r2SCAN+rVV10 gives tetragonal (P42/nmc) HfO2 with La on 9.38% of the cation sites and V on 9.38% of the cation sites (stress-free, one quasi-random Hf26La3V3O64 cell) (remark: not checked against measurements; the tetragonal cell is distorted, and is tetragonal only on average) a one third of the trace of the optical dielectric tensor of 4.91.

DFT-r2SCAN predicts that tetragonal P42/nmc ZrO2 with Ge and Ti substituting 6.25% and 6.25% of the cations, respectively (stress-free, one quasi-random Zr28Ge2Ti2O64 cell) (remark: not checked against measurements; the tetragonal cell is distorted, and is tetragonal only on average) has a one third of the trace of the optical dielectric tensor of 5.08.

DFT-HSE06 predicts that polar orthorhombic (Pca21) Hf0.25Zr0.75O2 with Mg on 6.25% of the cation sites and compensating vacancies on 3.12% of the O sites (stress-free, one quasi-random Zr23Hf7Mg2O62 cell) (remark: not checked against measurements) has a one third of the trace of the optical dielectric tensor of 4.48.

DFT (LDA) gives P42/nmc tetragonal HfO2:(La,H), La on 6.25% of cation sites, H on 3.12% of anion sites (stress-free, one quasi-random Hf30La2O62H2 cell) (remark: not checked against measurements; the tetragonal cell is distorted, and is tetragonal only on average) a one third of the trace of the optical dielectric tensor of 5.24.

DFT-r2SCAN gives Y/P co-substituted Pca2₁ HfO2 (Y on 3.12% of cation sites, P on 3.12% of cation sites) (stress-free, one quasi-random Hf30YPO64 cell) (remark: not checked against measurements) a one third of the trace of the optical dielectric tensor of 4.61.

DFT (LDA) gives tetragonal P42/nmc Hf0.5Zr0.5O2 with Al and Mo substituting 12.5% and 6.25% of the cations, respectively (stress-free, one quasi-random Hf13Zr13Al4Mo2O64 cell) (remark: not checked against measurements; the tetragonal cell is distorted, and is tetragonal only on average) a one third of the trace of the optical dielectric tensor of 5.34.

r2SCAN+rVV10 predicts that La/P co-substituted Pca2₁ Hf0.5Zr0.5O2 (La on 3.12% of cation sites, P on 3.12% of cation sites) (stress-free, one quasi-random Hf15Zr15LaPO64 cell) (remark: not checked against measurements) has a one third of the trace of the optical dielectric tensor of 4.81.

DFT (LDA) predicts that strontium-doped tetragonal Hf0.25Zr0.75O2 (space group P42/nmc) with Sr on 6.25% of its cation sites and compensating vacancies on 3.12% of its O sites (stress-free, one quasi-random Zr23Hf7Sr2O62 cell) (remark: not checked against measurements; the tetragonal cell is distorted, and is tetragonal only on average; nearer to cubic than to tetragonal) has a one third of the trace of the optical dielectric tensor of 5.34.

DFT-PBEsol predicts that La/V co-substituted Pca2₁ HfO2 (La on 3.12% of cation sites, V on 3.12% of cation sites) (stress-free, one quasi-random Hf30LaVO64 cell) (remark: not checked against measurements) has a one third of the trace of the optical dielectric tensor of 5.28.

DFT-r2SCAN gives tetragonal (P42/nmc) Hf0.5Zr0.5O2 with Al on 6.25% of the cation sites and F on 3.12% of the anion sites (stress-free, one quasi-random Hf15Zr15Al2O62F2 cell) (remark: not checked against measurements; the tetragonal cell is distorted, and is tetragonal only on average) a one third of the trace of the optical dielectric tensor of 4.70.

DFT (LDA) gives polar orthorhombic (Pca21) ZrO2 with S on 1.56% of the anion sites (stress-free, Zr32O63S cell) (remark: not checked against measurements) a one third of the trace of the optical dielectric tensor of 5.63.

DFT-r2SCAN predicts that polar orthorhombic (Pca21) Hf0.5Zr0.5O2 with Mg on 6.25% of the cation sites and Nb on 12.5% of the cation sites (stress-free, one quasi-random Hf13Zr13Nb4Mg2O64 cell) (remark: not checked against measurements) has a one third of the trace of the optical dielectric tensor of 4.99.

DFT-PBEsol predicts that m-ZrO2 in P21/c co-substituted on the anion sublattice by N (3.12%) and Cl (3.12%) (stress-free, Zr32O60N2Cl2 cell) (remark: not checked against measurements) has a one third of the trace of the optical dielectric tensor of 5.48.

r2SCAN+rVV10 predicts that gadolinium-doped tetragonal HfO2 (space group P42/nmc) with Gd on 12.5% of its cation sites and compensating vacancies on 3.12% of its O sites (clamped to the polar phase's (111) plane at 0% biaxial strain, in its own lowest orientation, one quasi-random Hf28Gd4O62 cell) (remark: not checked against measurements; the tetragonal cell is distorted, and is tetragonal only on average) has a one third of the trace of the optical dielectric tensor of 4.66.

DFT (LDA) predicts that Ca/Mo co-substituted Pca2₁ HfO2 (Ca on 3.12% of cation sites, Mo on 3.12% of cation sites) (stress-free, one quasi-random Hf30CaMoO64 cell) (remark: not checked against measurements) has a one third of the trace of the optical dielectric tensor of 5.31.

DFT (LDA) gives (Ba, Ta) co-doped monoclinic Hf0.5Zr0.5O2 (P21/c) with 3.12% Ba and 6.25% Ta on the cation sites (stress-free, one quasi-random Zr15Hf14Ta2BaO64 cell) (remark: not checked against measurements) a one third of the trace of the optical dielectric tensor of 5.23.